Crystal; Space group; Method; Mean atomic volume [A^3/atom]
Be2Zn3S4Se; I-4m2, No. 119; PET-MAD-S 1.6 (machine-learned potential); 18
AuBO2; I-42d; MACE-MPA-0 (machine-learned potential); 10
La2ZnNiO6; R-3, No. 148; r2SCAN+rVV10; 11
Al2BP3; Imm2, No. 44; PBEsol; 17
MgBe2ZnSe2S2; P2, No. 3; r2SCAN+D3(BJ)-ATM; 19
BaNiGa2; R-3m, No. 166; PBEsol; 22
Nb2N; Pnnm; r2SCAN; 13
CdSnSSe; P-6m2, No. 187; HSE06; 24